Simulation summary

Crystal  Space group  System  Functional  Remark  Result
gaseous Ir(C5Me5)(CO)2  -  name: dicarbonyl(pentamethylcyclopentadienyl)iridium  binary-encounter-Bethe (BEB) theory on Hartree-Fock orbitals with an ωB97M-V threshold  not checked against measurements; Hartree-Fock's electronic state may differ from DFT's  50 eV total electron ionisation (EI) cross-section 30.7 Å²; 70 eV total electron ionisation (EI) cross-section 33.1 Å²; 100 eV total electron ionisation (EI) cross-section 32.7 Å²; 200 eV total electron ionisation (EI) cross-section 26.6 Å²; 500 eV total electron ionisation (EI) cross-section 15.9 Å²; 1000 eV total electron ionisation (EI) cross-section 9.70 Å²
bare Ru(0001)  -  Se atom (bonded to 2 H, and to Ru of the surface) of intact adsorbed H2Se, coverage 0.99 per nm²  RPBE ΔSCF on r2SCAN+rVV10 geometries  its lab check passed, but had no case like this; its calibration, in a metal, may not carry over; at best metastable, as a reacted form is lower  Fermi-referenced Se 3d5/2 XPS binding energy calibrated to a single measured peak 55.88 eV
hexagonal La2O3  P-3m1, trigonal  V_La–N_O complex, charge +1, spin 1/2, on the O site with 4 La at a mean 2.39 Å, about C1 symmetry, nucleus: La with 7 O at 2.35 to 2.68 Å and 1 N at 3.24 Å, 3.24 Å from the atom with the most spin  r2SCAN on HSE06 geometries  the isotropic part lacks core polarization  isotropic part of the ¹³⁹La hyperfine tensor -1.10 MHz; b(¹³⁹La) (A∥ = a_iso + 2b) 1.23 MHz
bare rutile-phase TiO2(110) slab  -  reaction Ti* + 2 Ga(CH3)3(g) → [2 Ga in Ti's place, with 2 CH3 adsorbed]* + Ti(CH3)4(g) at a top Ti atom (originally bonded to 5 O), 1.15 nm² cell  ωB97M-V//r2SCAN+rVV10  not checked against measurements; a state may be metastable; sensitive to the slab's thickness; the new atom lies far from the old one's site  ΔE_rxn of the conversion 1.63 eV
a-In2O3  -  O atom (bonded to 4 In; 3.63 Å from the defect) at interstitial H (charge -1; as a hydroxyl; nearest metals In at 2.7 Å, In at 2.9 Å, In at 2.9 Å, In at 3.0 Å and In at 3.2 Å)  r2SCAN  not checked against measurements; a learned potential made the glass; the structure isn't a minimum in HSE06; it may ionize in a larger cell; metals trap two of the electrons, and in HSE06 such forms are almost never as stable as charge +1; includes a lasting rearrangement of the glass; without the cell's charged background, about 0.2 eV higher per unit of positive charge; with the core hole its sign may differ  initial-state oxygen 1s core-electron binding energy minus its mean value in the film without defects -0.03 eV; ΔE_B(O 1s, initial state) with respect to the same site in the defect-free cell -0.27 eV
ZrO2 (Pca2₁) doped with Ce at 12.5% of the cation sublattice  -  stress-free, one quasi-random Zr28Ce4O64 cell  r2SCAN+rVV10  not checked against measurements  VRH bulk modulus 208 GPa; shear modulus G (VRH) 99 GPa
rearranged amorphous SiO2 with free OH groups after adsorption of 0.7 HF/nm²  -  1.45 nm² cell  r2SCAN+rVV10  a rebuilt layer, which a real surface needn't reach; from a provisional projection; one patch of a glass that a learned potential made  average H–O ICOHP of added H bonded to 1 O -9.39 eV; ⟨ICOBI⟩(H–O), added H, CN_O = 1 0.77
an isolated pair of neutral As and Cd atoms  -  lowest electronic state found, classical scattering by the repulsive part of the potential, by centre-of-mass energy  scalar-relativistic ωB97M-V  not checked against measurements  diffusion cross-section Q⁽¹⁾ at E = 100 eV 4.54 Å²; diffusion cross-section Q⁽¹⁾ at E = 300 eV 2.94 Å²; diffusion cross-section Q⁽¹⁾ at E = 1000 eV 1.63 Å²; diffusion cross-section Q⁽¹⁾ at E = 3000 eV 0.852 Å²
cubic HfO2 (111) slab model (space group P-43m, 5 cation layers, no substrate)  -  at -3% biaxial strain, bare, held to its symmetry  r2SCAN+rVV10  not checked against measurements; keeps its phase only while its symmetry is held; the k-mesh can miss a band edge  IP of the P+ surface 6.92 eV; ionization energy of the negative polar surface 7.51 eV; electron affinity E_vac − E_C on the side with positive bound polarization charge 2.37 eV; electron affinity χ of the negatively poled surface 2.95 eV; calculated bandgap (counting any surface states) 4.56 eV
GeOBr2⁺ → Br⁺ + GeOBr in the gas phase  -  -  ωB97M-V//ωB97X-D3(BJ)  not checked against measurements  0 K dissociation energy 4.36 eV
Cu self-diffusion along the Σ5 (310)[001] symmetric tilt boundary in fcc Cu  -  -  RPBE  the same calculation in r2SCAN missed its lab check  activation energy for Cu vacancy migration along [001] 0.41 eV; activation energy for Cu vacancy migration along [1-30] 0.51 eV; energy barrier for migration of copper self-interstitials parallel to [001] 0.27 eV; energy barrier for migration of copper self-interstitials parallel to [1-30] 0.61 eV
oxygen vacancy in 2:3:1 amorphous In-Ga-Zn oxide (In:Ga:Zn cation ratio)  -  mean over O sites bonded to 2 Ga + 2 Zn  r2SCAN  a learned potential made the glass; not checked against measurements  relative site energy versus the average O site (q = +2) -0.06 eV
otherwise H-passivated Si(001)-(2×1) surface  -  band of the bend of OH bonded to Ge (one mode per cell) at the reacting site after the step H2O(g) → OH* + H* (at the two atoms of one dimer (bare Ge and bare Ge)), 2.4 nm² cell  rev-vdW-DF2  not checked against measurements; the product may have lower forms  IR band intensity per simulation cell (electric field along the surface normal) 30 km/mol
first transition state in the aqueous cleavage of the Si-Si bond of Si(SiH3)(OH)2-SiH3 (a cluster model of silicon) by HF with H3O⁺  -  3 further explicit waters, etchant at 1 mol/L, its parts already together, associative path; at this point: Si-F forms and H transfer  B3LYP-D4/C-PCM  -  distance between the central Si and the leaving Si 2.392 angstrom; modulus of the imaginary frequency ω_i 140 cm⁻¹; Si-F distance (forming bond) 2.096 angstrom; angle θ between the incipient bond and the bond to the leaving group (LG) 178 °
β-phase Ga2O3 (C2/m) doped on Ga sites to W/(W + Ga) = 1.67 at.% (6.3×10²⁰ W atoms/cm³)  -  periodic array of neutral dopants, site beside 6 O, at the undoped r2SCAN lattice, site symmetry m, no spin-orbit coupling  r2SCAN  not checked against measurements; dopant states pin the Fermi level, so the carrier count is an estimate  mean energy of the majority-spin W d level in the conduction band (above the valence band edge) 3.32 eV; bottom of the majority-spin W d level in the conduction band (above the valence band edge) 3.25 eV; top of the majority-spin W d level in the conduction band (above the valence band edge) 3.40 eV; filling of the majority-spin W d level in the conduction band 92 %; share on W of the majority-spin W d level in the conduction band 76 %
pseudomorphic Pd on Au(111)  -  -  RPBE  the same calculation in r2SCAN+rVV10 missed its lab check on wetting; this method wrongly makes the bulk metal magnetic  ΔE per atom for adding monolayer 1 from unstrained bulk metal (< 0 for wetting) 0.22 eV; incremental formation energy per atom of layer 2 vs. unstrained bulk metal 0.11 eV; incremental formation energy per atom of layer 3 vs. unstrained bulk metal 0.03 eV; Δγ for the first monolayer, bulk-metal reference 0.46 J/m²
a free-standing (112) film of 8 cation layers cut from tetragonal (P42/nmc) ZrO2  -  indexed on a 3.6 × 3.6 × 5.2 Å cell, with 1 HCl taken up on each face per 37 Å² cell  r2SCAN+rVV10  not checked against measurements; it may have no barrier to the lower form; sensitive to the arrangement of H; only metastable  unsigned vacuum potential jump ΔV_vac between opposite faces 0.24 eV; IP − IP_bare (each from the bulk valence band edge and averaged over both faces) 2.48 eV
gas-phase reaction [GaCl]2 → 2 GaCl  -  -  a collision-limit estimate on PBE0-D3(BJ)  not checked against measurements  log10 k_∞ (s⁻¹), upper bound, 200 °C 9.0; log10 k_∞ (s⁻¹), upper bound, 300 °C 10.3; log10 k_∞ (s⁻¹), upper bound, 400 °C 11.2
Mo(110) surface with a 1/2 ML (2×1) oxygen overlayer in threefold sites  -  surface O atom (bonded to 3 Mo, and to Hf of the adsorbate; 0.2 Å above the adsorbate-free surface's top heavy atom; one of 2 alike) beside reacted HfCl4 (split into Cl3Hf (on Mo and O) and Cl (on Mo)), coverage 0.89 per nm²  r2SCAN on r2SCAN+rVV10 geometries  other products may be lower  net Bader charge of the oxygen atom in the ground state -1.21 e; O Bader charge (core-hole state, incl. hole charge) -0.80 e; difference between the highest and lowest initial-state O 1s shifts of like atoms 0.16 eV
low-density amorphous InGaZnO4 (5.53 g/cm³)  -  O atom (neighbours Ga at 1.94 Å (which has 5 O), In at 2.08 Å (4 O), In at 2.19 Å (6 O); 3.5 Å from the defect) at an O vacancy (charge 0; the missing O was bonded to 2 In and 2 Ga; nearest metals Ga at 1.7 Å, In at 1.8 Å, In at 2.4 Å, Ga at 2.5 Å and In at 3.3 Å)  r2SCAN  such values missed their lab check; a learned potential made the glass  C_Q (e²qQ/h) of ¹⁷O 4.73 MHz; EFG asymmetry parameter η 0.46
WC  P-6m2  randomly placed Cl atoms on C sites, 5.9 per 100 lattice sites, or 12% of the C sites  PBEsol  -  root-mean-square displacement of atoms from their ideal lattice positions 0.07 angstrom; largest principal strain against the perfect crystal at equal volume (in any cell, uncertain by up to 2 points) 0.2 %
a-Al2O3 (7.2 OH/nm²)  -  reaction O-H* + Mo(NMe2)4 → O-Mo(NMe2)3* + HNMe2 (Mo(NMe2)4 = tetrakis(dimethylamido)molybdenum) at a full inhibitor layer of bis(dimethylamino)dimethylsilane (bound by SiMe2(NMe2)2 + H* → SiC4H12N* + C2H7N; 1.8 per nm²), 1.11 nm² cell  HSE06-D3(BJ)//r2SCAN+rVV10  not checked against measurements; from a constrained structure, not a true saddle; one patch of a glass that a learned potential made; the slab has a lower form  apparent barrier (transition state vs. separated reactants) 0.39 eV; E_TS − E_IS, with the adsorbed state as initial state (IS) 1.07 eV; shift of the transition-state energy by the inhibitor, inhibited less uninhibited surface, each at its best site 1.42 eV
TaSi2  P6222, hexagonal  Ge diffusing by the vacancy mechanism, on Si's site, paired with a vacancy of Si  PBEsol on r2SCAN geometries  not checked against measurements; activation energies built on it missed their lab check  migration barrier within the (001) plane 0.87 eV; upper-bound activation energy for migration in three dimensions 0.94 eV; peak energy of the highest impurity–vacancy exchange step, measured from the most strongly bound impurity–vacancy pair 0.52 eV
interstitially incorporated O2 molecule in amorphous indium-zinc oxide (In:Zn molar ratio of 1:2)  -  at a site beside a void where it rests at charge 0 as a triplet O2 molecule, with O bonded to In at 2.38 Å, and O bonded to In at 2.57 Å, Fermi level at the conduction band minimum, against O2 gas  HSE06 (relaxed in HSE06)  a learned potential made the glass; not checked against measurements, and a related check on crystals missed; without dispersion; one site in one model  E_f (q = 0) 1.43 eV; E_f (q = -1) 0.48 eV; E_f (q = -2) 0.48 eV